Relaxed structures from a DFT study of these cases:
- C on O's site with added H near the interface of amorphous Al2O3 on amorphous InGa3Zn2O8
- C on O's site near the interface of amorphous Al2O3 on amorphous InGa3Zn2O8

They can include metastable forms and reference structures, such as a clean host or a free molecule. Learned potentials proposed many of the starting structures, and made any amorphous part.

A periodic cell (Al52CGa30HIn10O157Zn20, charge +4, net moment 1 μB), relaxed in r2SCAN:
271
Lattice="11 0 0 0 11 0 0 0 25.3497" pbc="T T T"
Ga 8.303 3.882 0.198
O 7.798 9.384 0.197
O 0.27 9.898 0.251
In 2.508 3.898 0.384
Zn 7.327 0.299 0.639
O 5.55 7.149 0.585
Zn 3.592 0.702 0.706
Ga 9.545 9.136 0.862
Ga 5.522 5.223 0.982
Ga 3.457 7.319 0.98
O 3.661 5.446 1.147
O 8.887 5.467 1.075
O 5.786 3.226 1.187
In 10.945 6.204 1.208
O 1.521 7.72 1.171
O 9.049 2.834 1.531
Zn 10.985 2.888 1.63
O 0.389 1.006 1.698
O 2.975 2.316 1.686
Zn 1.466 9.665 1.842
O 3.295 10.163 1.815
O 8.95 10.554 2.114
O 9.817 7.82 2.246
O 6.239 0.43 2.285
O 0.722 4.506 2.331
Zn 8.227 6.481 2.632
Ga 6.036 2.203 2.658
O 5.975 5.546 2.824
O 3.939 7.794 2.782
Ga 10.284 0.416 3.039
Zn 8.773 3.822 3.108
O 7.192 8.03 3.087
Ga 2.814 2.066 3.467
Ga 5.591 7.301 3.458
O 0.365 9.865 3.518
Ga 3.89 9.949 3.513
In 7.293 10.034 3.47
O 4.619 2.684 3.887
O 7.334 2.699 3.858
O 0.856 6.754 3.89
Ga 10.632 8.127 3.873
Zn 4.711 4.72 3.984
Ga 1.17 4.851 4.081
O 10.044 1.845 4.211
O 8.78 5.363 4.178
O 2.975 0.451 4.281
Zn 2.704 7.17 4.256
O 5.44 9.704 4.492
O 1.714 2.978 4.601
O 3.016 5.265 4.753
Ga 8.301 1.637 5.034
O 2.942 8.929 4.987
Zn 1.541 10.337 4.98
O 8.568 10.768 4.985
O 5.157 7.116 5.302
Ga 5.346 2.579 5.608
O 10.03 8.198 5.57
Zn 10.869 2.792 5.775
O 5.831 4.349 5.765
O 0.438 4.734 5.84
O 6.553 1.251 5.863
In 7.889 4.991 6.018
Ga 4.538 8.769 5.976
O 8.793 2.914 6.383
Zn 10.787 6.525 6.444
In 2.375 4.065 6.548
In 9.146 9.686 6.72
Zn 4.842 5.858 6.77
O 1.082 10.622 6.777
O 3.962 2.413 6.884
O 4.404 10.466 6.985
Ga 6.201 10.917 7.03
Zn 2.51 0.89 7.124
O 1.415 7.34 7.171
O 9.186 5.905 7.313
O 7.121 9.364 7.283
O 1.2 2.444 7.425
Ga 1.03 9.035 7.681
O 4.389 8.033 7.814
O 6.488 5.905 7.851
O 3.348 5.24 8.025
O 9.363 0.342 8.126
In 8.333 2.163 8.299
O 10.302 8.88 8.35
O 6.304 1.169 8.519
Ga 4.625 2.005 8.627
Zn 2.682 7.08 8.609
In 6.372 7.883 8.729
Ga 4.016 9.809 8.743
Zn 9.315 5.056 8.96
O 3.374 0.735 9.087
O 2.253 9.294 9.08
Ga 0.725 2.61 9.194
O 10.003 3.189 9.32
Ga 6.149 4.837 9.316
O 7.659 3.862 9.512
O 4.839 3.496 9.629
Ga 9.745 7.993 9.842
O 5.536 9.62 9.802
Ga 9.878 0.015 9.899
O 1.799 3.87 10.045
Ga 3.459 4.763 9.982
O 7.959 7.66 9.992
O 5.008 6.127 10.097
Zn 6.777 10.965 10.138
O 10.186 6.248 10.267
O 0.497 1.035 10.351
Zn 2.093 10.828 10.398
O 8.342 0.988 10.497
O 2.16 6.76 10.583
O 10.152 9.495 10.944
In 0.71 5.258 11.217
In 8.738 2.988 11.283
Zn 8.106 6.641 11.696
O 2.977 9.722 11.669
H 3.838 2.868 11.862
O 3.67 4.859 11.946
Ga 4.716 6.425 11.938
Ga 2.228 8.094 11.923
O 2.561 1.305 12.021
O 10.705 3.354 12.047
C 3.692 1.808 12.096
O 8.255 4.807 12.175
Ga 0.545 1.681 12.336
O 4.734 1.119 12.418
O 6.306 7.087 12.397
Ga 10.072 9.398 12.897
O 10.345 0.439 12.994
O 3.67 7.514 13.016
O 8.624 8.167 12.96
O 0.679 8.263 13.015
Zn 4.294 9.861 13.06
O 7.918 2.255 13.196
O 0.564 5.521 13.263
Ga 6.147 1.999 13.471
O 5.943 3.807 13.643
Ga 6.903 8.283 13.65
Zn 4.062 4.275 13.704
Al 7.815 4.178 13.757
O 6.19 10.036 13.755
O 1.124 2.507 13.885
Al 0.049 3.953 13.908
Al 0.671 6.972 14.255
O 9.428 3.884 14.637
O 9.771 9.825 14.734
Ga 9.622 0.655 14.8
O 7.52 5.628 14.801
O 3.429 9.34 14.764
Al 3.782 7.548 14.972
O 5.479 1.402 15.109
O 4.225 5.727 15.073
O 5.849 7.611 15.13
O 2.103 6.776 15.204
O 3.265 3.4 15.351
O 10.386 7.101 15.42
Al 6.307 10.836 15.364
Al 5.909 5.759 15.637
Al 1.462 2.431 15.671
O 0.843 4.212 15.657
Al 2.31 10.229 15.704
O 7.953 0.368 15.818
Al 2.505 5.09 15.777
Al 8.804 6.385 15.8
O 2.342 0.93 15.899
O 10.549 1.811 15.97
Al 4.736 2.712 16.149
Al 10.08 8.784 16.129
O 8.353 8.099 16.193
O 0.815 9.447 16.181
Al 9.7 3.429 16.411
O 5.817 4.086 16.461
O 5.717 9.721 16.576
Al 6.688 8.163 16.747
O 8.065 2.761 17.013
O 8.965 5.062 16.974
O 3.972 7.668 17.01
O 6.68 6.316 17.22
Al 7.295 4.319 17.415
O 2.939 10.161 17.446
Al 7.955 1.087 17.483
O 2.581 5.201 17.528
O 4.359 1.921 17.643
Al 4.393 9.248 17.646
O 1.604 2.532 17.669
Al 2.73 1.056 17.894
Al 1.173 9.511 17.938
Al 2.869 6.83 18.129
O 10.383 3.406 18.162
O 10.275 9.025 18.157
Al 1.236 4.257 18.341
O 6.561 0.485 18.362
O 9.438 0.714 18.385
Al 10.98 1.735 18.446
O 1.481 7.864 18.372
O 1.005 0.182 18.525
O 6.861 8.468 18.504
O 0.171 5.666 18.555
Al 9.516 4.983 18.944
Al 7.293 6.744 18.962
Al 10.788 7.337 19.023
O 7.551 4.689 19.119
O 9.037 6.79 19.08
Al 5.2 1.467 19.21
O 4.653 9.283 19.412
Al 9.541 10.22 19.352
O 3.43 0.849 19.611
Al 6.466 9.918 19.593
O 3.575 6.686 19.726
O 1.96 4.197 20.034
O 6.038 6.35 20.139
O 0.543 1.878 20.172
O 6.054 2.758 20.165
O 8.088 10.17 20.265
Al 1.076 0.155 20.455
Al 6.204 4.571 20.54
O 2.145 9.706 20.502
O 5.65 0.31 20.613
Al 4.945 7.703 20.597
O 9.873 4.659 20.665
O 0.191 7.431 20.735
O 10.556 10.289 20.746
Al 3.843 10.416 20.71
Al 3.027 5.418 20.813
Al 1.374 2.984 21.212
O 6.308 8.757 21.221
O 4.442 4.494 21.348
Al 6.662 1.627 21.546
Al 1.759 8.136 21.509
Al 0.134 5.757 21.578
O 3.678 8.293 21.783
O 8.332 2.313 21.927
O 1.915 6.253 21.892
Al 7.681 9.607 21.912
O 7.248 4.818 22.024
Al 8.908 4.155 22.078
O 1.077 0.406 22.244
O 2.748 2.402 22.212
O 0.548 3.988 22.369
O 3.942 10.909 22.505
Al 4.201 3.306 22.634
Al 10.689 10.188 22.58
O 9.161 9.043 22.71
O 7.076 0.101 22.761
O 5.669 2.355 22.848
O 9.854 5.921 22.832
Al 2.531 0.814 23.05
O 0.894 8.836 23.008
O 5.077 6.453 23.149
Al 6.609 5.76 23.389
Al 4.244 7.929 23.417
Al 9.316 7.434 23.521
Al 5.423 10.832 23.518
Al 8.739 1.69 23.553
O 10.058 0.527 23.877
O 9.332 3.554 23.878
O 7.617 7.124 23.948
Al 0.093 3.983 24.037
O 5.476 9.124 24.008
O 4.086 3.45 24.393
O 2.953 8.012 24.603
O 2.175 0.528 24.709
Al 5.745 2.596 24.755
O 6.656 4.59 24.773
Al 1.119 8.386 24.756
O 7.555 1.954 24.863
O 5.224 0.82 24.976
O 0.627 2.614 25.027
O 0.939 5.186 24.982
O 10.324 7.709 24.953
Al 6.625 8.19 25.003
Al 0.464 0.755 25.21

A periodic cell (Al52CGa30HIn10O157Zn20, charge +3), relaxed in r2SCAN:
271
Lattice="11 0 0 0 11 0 0 0 25.3497" pbc="T T T"
Ga 8.29 3.937 0.243
O 7.86 9.397 0.22
O 0.289 9.913 0.31
In 2.497 3.906 0.424
O 5.483 7.14 0.391
Zn 7.525 0.342 0.682
Zn 3.604 0.693 0.743
Ga 5.517 5.254 0.943
Ga 9.579 9.129 0.939
Ga 3.432 7.335 1
O 8.886 5.531 1.054
O 5.847 3.272 1.187
O 3.661 5.462 1.172
O 1.527 7.738 1.195
In 10.958 6.214 1.252
O 8.993 2.888 1.599
O 3.007 2.326 1.686
Zn 10.93 2.884 1.726
O 0.374 1.013 1.792
O 3.307 10.102 1.758
Zn 1.455 9.709 1.933
O 8.988 10.591 2.123
O 6.271 0.4 2.196
O 0.741 4.507 2.323
O 9.854 7.825 2.326
Ga 6.062 2.153 2.6
Zn 8.254 6.469 2.686
O 6.018 5.607 2.75
O 3.983 7.826 2.758
O 7.195 8.077 2.947
Ga 10.293 0.387 3.178
Zn 8.71 3.77 3.247
Ga 5.632 7.342 3.446
Ga 2.834 2.043 3.468
Ga 3.886 9.902 3.478
In 7.292 10.061 3.464
O 0.398 9.862 3.635
O 4.662 2.616 3.82
Zn 4.769 4.644 3.837
O 7.309 2.547 3.9
O 0.94 6.768 3.864
Ga 10.698 8.108 3.962
Ga 1.255 4.862 4.06
O 2.906 0.38 4.156
O 8.735 5.354 4.236
O 10.042 1.901 4.264
Zn 2.789 7.168 4.264
O 5.444 9.764 4.454
O 1.743 2.985 4.564
O 3.106 5.255 4.588
O 8.696 10.726 4.895
O 2.979 8.917 5.032
Ga 8.344 1.59 5.146
Zn 1.645 10.37 5.164
O 5.222 7.244 5.253
Ga 5.515 2.537 5.501
O 5.947 4.335 5.578
O 10.044 8.058 5.646
Zn 10.764 2.932 5.845
O 0.519 4.763 5.807
O 6.652 1.172 5.96
Ga 4.585 8.859 6.033
In 7.885 5.077 6.144
O 8.765 2.95 6.438
Zn 4.838 5.817 6.445
In 2.451 3.891 6.472
Zn 10.84 6.425 6.602
O 4.067 2.441 6.665
In 9.177 9.627 6.673
O 0.788 10.331 6.828
O 4.511 10.492 7.074
Ga 6.322 10.87 7.207
O 7.135 9.238 7.262
O 1.039 2.502 7.429
O 9.239 5.839 7.453
O 3.511 5.19 7.639
O 1.3 7.174 7.65
O 6.397 6.013 7.656
O 8.976 0.344 7.947
Zn 1.641 0.654 7.914
O 4.266 8.113 7.855
Ga 0.983 8.886 8.008
Ga 4.513 1.942 8.356
In 8.161 2.259 8.396
O 6.216 1.196 8.569
O 10.16 9.04 8.559
Zn 2.954 6.742 8.659
In 6.25 7.866 8.784
Ga 3.915 9.843 8.799
Ga 5.774 4.891 9.027
O 3.251 0.844 9.119
Ga 0.49 2.701 9.212
Zn 9.027 5.123 9.195
O 7.371 4.015 9.256
O 2.145 9.54 9.276
O 4.678 3.435 9.416
O 9.782 3.218 9.478
O 0.372 0.836 9.604
Ga 9.748 10.874 9.626
O 5.489 9.676 9.818
Ga 9.597 7.918 9.925
O 1.815 3.779 9.96
O 5.014 6.315 9.964
O 7.875 7.339 9.984
Zn 6.518 0.201 10.314
O 10.265 6.262 10.31
O 8.316 0.948 10.446
O 2.345 6.933 10.691
Zn 2.075 0.343 10.817
Ga 3.441 3.365 10.758
O 9.858 9.486 10.994
In 0.947 5.386 11.109
In 9.038 2.596 11.571
O 5.582 1.49 11.721
Zn 7.847 6.3 11.672
Ga 4.445 6.409 11.729
O 3.037 9.972 11.834
C 4.37 1.947 11.907
O 10.944 3.529 11.885
Ga 2.237 8.333 11.91
O 3.595 4.729 12.029
O 8.242 4.476 12.172
Ga 0.94 1.792 12.434
O 6.116 6.847 12.428
O 10.199 1.188 12.84
Ga 9.886 9.114 12.789
O 3.63 7.552 13.018
O 8.507 7.871 12.984
O 0.676 8.36 13.012
O 4.017 1.933 13.125
O 0.621 5.658 13.2
Zn 4.342 9.703 13.175
Al 10.991 4.09 13.59
Ga 6.776 8.093 13.609
Ga 6.113 1.975 13.651
O 7.954 2.132 13.666
O 5.989 3.791 13.809
Zn 4.041 4.132 13.801
Al 7.835 4.116 13.849
O 6.193 9.945 13.795
O 1.261 2.938 13.941
Al 0.732 7.035 14.232
H 2.78 1.125 14.382
O 9.724 10.039 14.368
Ga 9.42 0.973 14.55
O 9.557 4.053 14.602
O 7.531 5.615 14.832
O 3.352 9.259 14.84
Al 3.769 7.491 15.026
O 2.155 0.864 15.078
O 4.196 5.664 15.15
O 5.785 7.548 15.159
O 5.507 1.338 15.307
O 2.083 6.755 15.276
O 10.343 7.255 15.272
Al 6.387 10.786 15.412
O 3.261 3.343 15.578
Al 2.17 10.202 15.619
Al 1.406 2.498 15.691
Al 5.907 5.688 15.66
O 10.569 1.882 15.833
Al 8.825 6.437 15.775
Al 9.924 8.964 15.777
O 8.036 0.277 15.877
Al 2.547 5.093 15.927
O 8.305 8.188 16.107
O 0.87 4.245 16.168
O 0.607 9.605 16.182
Al 4.758 2.677 16.333
Al 9.891 3.535 16.387
O 5.848 4.053 16.581
O 5.71 9.71 16.579
Al 6.638 8.153 16.77
O 8.202 2.787 16.928
O 9.05 5.123 16.966
O 3.958 7.752 17.061
O 6.731 6.318 17.219
O 2.871 10.417 17.277
Al 7.406 4.305 17.402
Al 8.023 1.123 17.477
O 1.613 2.278 17.597
Al 4.301 9.398 17.582
O 2.691 5.284 17.669
O 4.312 1.87 17.807
Al 0.978 9.53 17.947
Al 2.731 1.03 18.25
O 10.461 3.419 18.22
Al 1.194 4.342 18.208
Al 2.942 6.928 18.261
O 6.616 0.556 18.368
O 9.475 0.751 18.439
O 1.517 7.948 18.384
O 10.262 9.053 18.372
Al 0.005 1.736 18.536
O 6.87 8.464 18.512
O 0.173 5.741 18.583
O 1.007 0.132 18.686
Al 9.545 5.008 18.994
Al 7.301 6.773 18.967
O 7.633 4.618 19.113
O 9.029 6.791 19.148
Al 10.767 7.392 19.086
Al 5.259 1.419 19.309
O 4.616 9.529 19.296
Al 9.528 10.275 19.457
Al 6.422 9.881 19.597
O 3.412 0.86 19.866
O 3.637 6.734 19.868
O 1.935 4.186 19.997
O 6.107 6.271 20.148
O 0.565 1.873 20.243
O 6.097 2.741 20.216
O 8.047 10.162 20.289
Al 6.283 4.518 20.529
Al 1.058 0.139 20.582
O 2.095 9.684 20.603
O 5.722 0.304 20.681
O 9.904 4.674 20.709
Al 3.012 5.378 20.795
O 0.201 7.437 20.793
Al 3.827 10.283 20.819
O 10.49 10.375 20.884
Al 5.061 7.424 21.029
Al 1.379 3.019 21.237
O 6.301 8.732 21.226
O 4.449 4.488 21.363
Al 6.711 1.615 21.592
Al 0.148 5.773 21.624
Al 1.753 8.141 21.57
O 3.705 8.434 21.838
O 1.948 6.247 21.915
Al 7.668 9.619 21.936
O 8.371 2.33 21.97
O 7.276 4.818 22.042
Al 8.945 4.175 22.125
O 2.731 2.435 22.272
O 1.075 0.407 22.352
O 0.55 4.004 22.415
Al 4.211 3.302 22.648
O 3.955 10.941 22.578
Al 10.669 10.21 22.684
O 7.111 0.119 22.814
O 5.188 6.672 22.797
O 9.142 9.06 22.764
O 5.684 2.355 22.873
O 9.857 5.944 22.869
Al 2.541 0.842 23.111
O 0.87 8.829 23.07
Al 6.624 5.814 23.354
Al 4.271 8.054 23.483
Al 8.766 1.726 23.602
Al 9.329 7.457 23.566
Al 5.446 10.919 23.563
O 9.34 3.584 23.926
O 10.05 0.545 23.972
O 7.612 7.16 23.953
Al 0.103 3.998 24.09
O 5.52 9.202 24.053
O 4.11 3.536 24.401
O 2.952 8.003 24.61
O 6.632 4.65 24.737
O 2.168 0.572 24.768
Al 5.749 2.63 24.772
Al 1.117 8.405 24.812
O 7.568 1.988 24.891
O 5.191 0.899 24.995
O 0.957 5.218 24.999
O 10.325 7.725 25.008
Al 6.666 8.245 25.032
O 0.603 2.639 25.108
Al 0.47 0.778 25.299

A periodic cell (Al52CGa30HIn10O157Zn20, charge +4, net moment 1 μB), relaxed in r2SCAN:
271
Lattice="11 0 0 0 11 0 0 0 25.3497" pbc="T T T"
Ga 8.303 3.952 0.241
O 7.861 9.408 0.217
O 0.286 9.921 0.312
In 2.502 3.907 0.429
O 5.484 7.137 0.377
Zn 7.51 0.345 0.683
Zn 3.606 0.716 0.739
Ga 5.518 5.245 0.933
Ga 9.579 9.137 0.938
Ga 3.439 7.331 0.966
O 8.9 5.54 1.071
O 5.849 3.271 1.195
O 3.664 5.462 1.175
O 1.536 7.747 1.186
In 10.975 6.22 1.265
O 9.017 2.905 1.593
O 3.015 2.339 1.704
Zn 10.948 2.894 1.736
O 0.389 1.02 1.792
O 3.301 10.137 1.767
Zn 1.459 9.708 1.925
O 8.994 10.6 2.13
O 6.274 0.415 2.212
O 9.867 7.836 2.334
O 0.765 4.508 2.351
Ga 6.073 2.168 2.622
O 6.029 5.602 2.736
Zn 8.273 6.495 2.693
O 3.992 7.834 2.714
O 7.201 8.099 2.906
Ga 10.306 0.399 3.171
Zn 8.713 3.826 3.215
Ga 5.641 7.345 3.376
Ga 2.84 2.06 3.483
Ga 3.897 9.953 3.47
In 7.307 10.072 3.466
O 0.4 9.866 3.633
Zn 4.791 4.65 3.843
O 4.669 2.623 3.856
O 7.347 2.586 3.877
O 0.941 6.761 3.858
Ga 10.707 8.112 3.971
Ga 1.276 4.87 4.091
O 2.912 0.407 4.193
Zn 2.794 7.176 4.178
O 10.082 1.901 4.275
O 8.745 5.382 4.255
O 5.452 9.799 4.448
O 1.782 3.009 4.614
O 3.14 5.281 4.659
O 8.692 10.75 4.915
O 2.975 8.917 4.968
Ga 8.361 1.625 5.118
Zn 1.637 10.347 5.143
O 5.251 7.26 5.187
Ga 5.475 2.555 5.559
O 5.934 4.341 5.59
O 10.098 8.094 5.676
Zn 10.769 2.971 5.841
O 6.661 1.22 5.949
O 0.567 4.785 5.857
Ga 4.57 8.844 5.965
In 7.875 5.073 6.155
O 8.789 2.957 6.436
Zn 4.823 5.875 6.388
In 2.496 3.927 6.516
Zn 10.835 6.439 6.632
In 9.212 9.671 6.693
O 4.085 2.455 6.792
O 0.86 10.328 6.859
O 4.488 10.471 7.005
Ga 6.283 10.872 7.117
O 7.174 9.291 7.253
O 1.031 2.554 7.473
O 9.232 5.847 7.469
O 6.379 6.046 7.618
O 1.352 7.141 7.649
Zn 1.719 0.75 7.75
O 3.684 5.122 7.761
O 4.245 8.071 7.753
O 9.125 0.386 7.988
Ga 1.015 8.855 8.014
In 8.134 2.231 8.374
Ga 4.54 1.917 8.495
O 6.224 1.122 8.555
O 10.204 9.016 8.56
Zn 2.97 6.728 8.729
In 6.261 7.853 8.703
Ga 3.935 9.779 8.702
Ga 5.576 4.882 8.902
O 3.203 0.789 9.029
O 7.23 3.999 9.06
Ga 0.443 2.719 9.234
Zn 8.886 5.107 9.179
O 2.201 9.453 9.303
O 9.723 3.219 9.524
O 4.67 3.353 9.643
Ga 9.78 10.894 9.692
O 0.41 0.886 9.774
O 5.463 9.553 9.752
O 4.907 6.332 9.93
Ga 9.568 7.934 9.916
O 7.826 7.441 9.991
O 1.715 3.814 10.062
Zn 6.606 0.002 10.243
O 10.062 6.23 10.397
O 8.298 0.915 10.462
Zn 2.085 0.1 10.584
O 2.1 6.963 10.668
Ga 3.358 3.594 10.85
O 9.907 9.483 11.003
O 5.08 0.885 11.181
In 0.766 5.41 11.187
In 8.986 2.594 11.602
Zn 7.926 6.339 11.659
Ga 4.538 6.483 11.735
Ga 2.158 8.316 11.919
O 10.869 3.513 12.037
O 2.795 10.05 11.997
O 8.143 4.465 12.125
O 3.569 4.912 12.091
C 4.91 1.607 12.164
O 3.818 2.319 12.278
Ga 0.783 1.801 12.399
O 6.182 6.843 12.439
O 10.16 1.026 12.783
Ga 9.894 9.152 12.819
O 3.672 7.654 12.925
O 8.525 7.903 12.99
O 0.635 8.342 13.066
Zn 4.305 9.668 13.135
O 0.633 5.642 13.266
Ga 6.148 2.02 13.65
O 7.982 2.135 13.636
Ga 6.797 8.11 13.621
Al 0.126 4.076 13.842
Zn 4.072 4.124 13.767
Al 7.856 4.166 13.838
O 6.163 9.934 13.775
O 1.367 2.78 13.851
O 6.011 3.836 13.92
H 2.688 1.047 14.321
Al 0.708 7.035 14.287
O 9.719 10.032 14.428
Ga 9.396 0.94 14.552
O 9.525 4.014 14.596
O 7.563 5.655 14.826
O 3.389 9.242 14.857
O 2.199 0.82 15.121
O 4.196 5.669 15.142
Al 3.799 7.497 15.086
O 5.787 7.544 15.161
O 5.441 1.35 15.26
O 2.104 6.787 15.277
O 10.342 7.242 15.354
Al 6.326 10.792 15.383
O 3.273 3.336 15.53
Al 5.922 5.662 15.627
Al 2.189 10.154 15.634
Al 1.447 2.462 15.652
O 7.972 0.311 15.85
O 10.575 1.875 15.792
O 0.842 4.246 15.758
Al 8.801 6.46 15.839
Al 9.937 8.958 15.837
Al 2.53 5.089 15.863
O 8.299 8.217 16.128
O 0.629 9.584 16.196
Al 4.755 2.684 16.321
Al 9.845 3.511 16.363
O 5.838 4.06 16.61
O 5.69 9.714 16.576
Al 6.629 8.162 16.766
O 8.194 2.784 16.945
O 9.055 5.107 16.98
O 3.962 7.726 17.08
O 6.764 6.316 17.202
O 2.867 10.391 17.302
Al 7.397 4.308 17.421
Al 7.995 1.114 17.468
O 1.628 2.332 17.556
O 2.602 5.242 17.618
Al 4.303 9.378 17.606
O 4.31 1.878 17.798
Al 1.011 9.537 17.961
Al 2.733 1.046 18.232
O 10.514 3.436 18.16
Al 2.916 6.887 18.249
O 6.599 0.552 18.37
O 9.468 0.757 18.411
Al 1.224 4.322 18.375
O 1.513 7.935 18.382
O 10.275 9.068 18.359
Al 0 1.737 18.503
O 6.851 8.466 18.51
O 0.188 5.73 18.615
O 1.01 0.167 18.654
Al 9.538 5.024 18.987
Al 7.301 6.782 18.961
O 7.643 4.625 19.125
O 9.035 6.806 19.118
Al 10.775 7.4 19.084
Al 5.251 1.429 19.311
O 4.614 9.519 19.314
Al 9.527 10.286 19.444
Al 6.418 9.888 19.602
O 3.627 6.701 19.85
O 3.402 0.869 19.856
O 1.969 4.178 20.054
O 6.104 6.276 20.136
O 0.574 1.907 20.208
O 6.094 2.751 20.215
O 8.049 10.168 20.279
Al 6.284 4.526 20.539
Al 1.064 0.167 20.561
O 2.082 9.697 20.578
O 5.716 0.313 20.681
O 9.91 4.677 20.699
Al 3.029 5.391 20.849
O 0.195 7.45 20.793
Al 3.821 10.289 20.816
O 10.494 10.406 20.865
Al 5.067 7.439 21.013
O 6.309 8.739 21.223
Al 1.377 2.998 21.279
O 4.464 4.494 21.392
Al 6.715 1.621 21.59
Al 0.143 5.785 21.628
Al 1.744 8.16 21.566
O 3.7 8.442 21.814
O 1.939 6.267 21.929
Al 7.676 9.626 21.932
O 8.374 2.342 21.97
O 7.279 4.831 22.044
Al 8.948 4.187 22.126
O 1.078 0.45 22.327
O 2.743 2.441 22.293
O 0.545 4.011 22.424
O 3.953 10.938 22.575
Al 4.225 3.301 22.666
Al 10.671 10.235 22.67
O 7.118 0.125 22.807
O 5.188 6.687 22.782
O 9.153 9.071 22.752
O 5.691 2.347 22.88
O 9.849 5.954 22.861
Al 2.544 0.841 23.114
O 0.876 8.865 23.062
Al 6.622 5.827 23.354
Al 4.27 8.071 23.464
Al 8.769 1.734 23.602
Al 9.329 7.47 23.564
Al 5.451 10.928 23.556
O 9.344 3.593 23.929
O 7.613 7.173 23.949
O 10.061 0.558 23.962
O 5.52 9.211 24.046
Al 0.105 4.002 24.102
O 4.125 3.538 24.416
O 2.949 8.01 24.589
O 6.642 4.657 24.739
O 2.167 0.567 24.767
Al 5.763 2.626 24.784
Al 1.113 8.418 24.804
O 7.574 1.991 24.896
O 5.199 0.896 24.999
O 0.959 5.221 25.012
O 10.33 7.732 25.003
Al 6.665 8.255 25.029
O 0.617 2.643 25.112
Al 0.472 0.784 25.3
